Simulation summary

Formula  Symmetry  Theory  Remark  Result
AgIn6Ti16Se32  R3m  r2SCAN  the magnetic order is undecided  largest atomic moment 1.14 μB; magnetisation 0.03 T; lead of parallel spins over the best other order -5 meV per magnetic atom
Cu5FeRh6O13  P-6m2  r2SCAN+U  -  volume 11.6 Å³/atom
C15 CaNi2  Fd-3m  r2SCAN  -  bulk modulus 100 GPa
SrIr5Ge3  P21/m  r2SCAN  -  formation energy -0.40 eV/atom
WNF  Pbam  r2SCAN  -  density 9.09 g/cm³; energy above competing phases 318 meV/atom; cohesive energy 5.67 eV/atom; states at Fermi level 0.39 per eV per atom
Ni₂ScNbO₆  R32  r2SCAN+U  -  largest atomic moment 1.69 μB; magnetisation 0.00 T; lead of parallel spins over the best other order -6 meV per magnetic atom
MgBeH₄  Pnma  r2SCAN  -  shear modulus 25 GPa; Young's modulus 56 GPa
Mn₂HfSe₄  Cmmm  r2SCAN+rVV10  -  formation energy -1.16 eV/atom